Simulation summary

crystal  case  functional  remark  mean static electronic polarizability [Å³]
gaseous Te(OMe)  name: methoxotellurium  ωB97M-V without VV10//ωB97X-D3(BJ)  not checked against measurements  8.71
gaseous SiMe2(iBu)  name: isobutyldimethylsilicon  ωB97M-V without VV10//ωB97X-D3(BJ)  not checked against measurements  16.3